Computed values

Mg2CdZn2O5 (space group R3m, #160)
functional: SevenNet-0 (machine-learned potential)
single-crystal elastic constant C44: 28.37 GPa
ν_VRH: 0.360

3C-SiC (space group F-43m), (110) surface, 6.2 Å film, hydrogen-capped
functional: PBE
E_vac − E_CBM: 2.72 eV

SnGe2N4 (space group P21/m, #11)
functional: PET-OMat-S+D3(BJ) (machine-learned potential)
longitudinal wave velocity of the polycrystalline aggregate: 6.561 km s⁻¹
shear sound speed (polycrystalline): 3.341 km s⁻¹
Debye temperature (elastic): 463.9 K

Pb2SnTiO6 (space group P4mm, #99)
functional: PBEsol
calculated largest eigenvalue gap in the neighborhood of the Fermi level: 1.662 eV
calculated energy of the lowest unoccupied state relative to the highest occupied state: 1.662 eV